Computed values

| Compound | Symmetry | Method | Remark | Result |
|---|---|---|---|---|
| Fe2V2O5F3 | Amm2, no. 38 | r2SCAN+U | - | largest atomic moment 3.71 μB; magnetisation 0.00 T; lead of parallel spins over the best other order -18 meV per magnetic atom |
| GdGa6 | P4/nbm, no. 125 | r²SCAN | - | largest atomic moment 7.13 μB; magnetisation 0.00 T; size of the spin polarisation at Fermi level 0.0 %; lead of parallel spins over the best other order -12 meV per magnetic atom |
| CmB3C3 | Pm-3n, no. 223 | r²SCAN | - | largest atomic moment 6.54 μB; magnetisation 0.00 T; lead of parallel spins over the best other order -10 meV per magnetic atom |
| Ti2SiO5 | I41/amd, no. 141 | r²SCAN | - | largest atomic moment 0.49 μB; magnetisation 0.00 T; lead of parallel spins over the best other order -55 meV per magnetic atom |
| Na2CuF4 | P21/c, no. 14 | r2SCAN+rVV10 | - | largest atomic moment 0.77 μB; magnetisation 0.14 T; lead of parallel spins over the best other order 0.0 meV per magnetic atom |
| Sr2Ru3O10 | C2/m | GGA-PBE | - | largest atomic moment 0.56 μB; magnetisation 0.00 T; lead of parallel spins over the best other order -15 meV per magnetic atom |
| Li11Mn2Rh4Ir3O20 | P-1, no. 2 | r2SCAN+U | the magnetic order is undecided | largest atomic moment 3.42 μB; magnetisation 0.19 T; size of the spin polarisation at Fermi level 97 %; lead of parallel spins over the best other order 1.2 meV per magnetic atom |
| Fe3IrSb8 | P2/m | r²SCAN | the magnetic order is undecided | largest atomic moment 2.12 μB; magnetisation 0.11 T; size of the spin polarisation at Fermi level 8 %; lead of parallel spins over the best other order -24 meV per magnetic atom |